Calculated properties

HSE06 hybrid DFT predicts that the (010) VAg2BaS4 surface (I222) (7.0 Å thin film) (remark: doubtful) has an electron affinity (EA) of 4.13 eV.
rSCAN predicts that Cd(Si) (site 2 of 4) in SiO2 (P1) (substitution level 1/8) has a calculated largest energy gap near the Fermi level of 3.668 eV and a calculated energy gap between occupied and unoccupied states of 0.323 eV. Measurements on undoped SiO2 (phase not stated) find a band gap of 9.0 eV (indirect).
r2SCAN meta-GGA predicts that AlGaSc2O6 (R-3) has a B_0 of 171 GPa.
HSE12 predicts that a slab model of the (010) surface of BiPd4Pt (thickness ≈ 8 Å, indices referred to the ordered cell, Au substituted for the outermost Pd) has a calculated bandgap energy of 0.00 eV.
HSE06 hybrid DFT gives the (311) gamma′-AlPt3 surface (7.0 Å thin film) a calculated bandgap energy of 0.00 eV.
GGA-PBEsol predicts that Ag(Pt) in PtTi2ZrSi4 (Pm) (substitution level 1/4) has a lattice constant a of 4.933 Å, a unit cell dimension b of 3.684 Å, a c-axis lattice parameter of 6.880 Å, an average bond length at the dopant site (6 nearest neighbors) of 2.690 Å and a relative variation of the volume per atom of 1.809 %.
optPBE-vdW gives ScHfRhZn (P4mm) (remark: doubtful: it includes the strain energy of another functional's geometry) a formation enthalpy of -0.62 eV/atom.
GGA-PBEsol predicts that Li2CdSiS4 (I-4) has a formation enthalpy of -1.00 eV/atom.
HSE06 hybrid DFT gives Bi substituting for Ge in La4GeAs2 (I-42d) (1 in 4) a substitutional energy of -0.19 eV.
GGA-PBEsol gives a slab model of the (010) surface of Ga (thickness ≈ 12 Å, Al substituted for the outermost Ga) (remark: doubtful) a vertical distance between the top and bottom atoms of 10.06 Å.
GGA-PBEsol predicts that Re substituting for Mo in TaWMo2Co12 (P-6m2) (1 in 6) has a substitutional energy of 0.11 eV.
HSE06 hybrid DFT gives Ga(Cu) in CuPt7 (Fm-3m) (substitution level 1/4) a DOS near E_F (about ±0.4 eV) of 0.834 states/eV per atom.
r2SCAN meta-GGA predicts that Hf(Ta) in Co4RhTa (F-43m) (substitution level 1/4) has a lattice constant a of 6.678 Å, an average bond length at the dopant site (16 nearest neighbors) of 2.825 Å and a relative variation of the volume per atom of 0.885 %.
r2SCAN+SOC predicts that Hf(Zr) in AgTi2ZrN (P4/mmm) (with 25% hafnium) has a DOS near E_F (about ±0.4 eV) of 0.727 states/eV per atom.
SevenNet-l3i5 (machine-learned potential) predicts that Ge4SeS3 (Cm) (remark: doubtful: it includes the strain energy of another functional's geometry) has a formation energy referenced to the P3m1 phases of GeS and GeSe of 0.416 meV atom⁻¹.
r2SCAN meta-GGA predicts that Se(P) in GaIn3PSb3 (R3m) (substitution level 1/4) has a lattice constant a of 4.491 Å, a c-axis lattice parameter of 43.62 Å, an average bond length at the dopant site (4 nearest neighbors) of 2.803 Å and a relative variation of the volume per atom of 1.815 %.